DFT results

Al8SbAs7 (F-43m), Ir on Al's site, an ordered alloy, on the 16e site with 3 As + 1 Sb neighbours at a mean 2.49 Å by r²SCAN → QTAIM charge of the Ir atom with the defect in the +2 charge state -0.32 e, QTAIM charge of the Ir atom with the defect in the +1 charge state -0.33 e, QTAIM charge of the Ir atom with the defect in the -1 charge state -0.45 e
ordered In0.5Al0.5P (P-4m2), Ir dopant on an In site (Ir_In) by r²SCAN → QTAIM charge of the Ir atom with the defect in the +2 charge state -0.12 e, QTAIM charge of the Ir atom with the defect in the +1 charge state -0.11 e